First-principles data

PBEsol run on Au₂Ag₉Sb(001) slab [C2/m] finished: work function = 4.74 eV
r2SCAN run on BaLa2Al2Ge2 [Imm2] finished: volume = 28.0 A^3/atom